| crystal | symmetry | method | ΔE<sub>f</sub> [eV per atom] |
|---|---|---|---|
| WTiSn<sub>2</sub>Te<sub>8</sub> | C2/m | PET-OMAD-S (machine-learned potential) | -0.18 |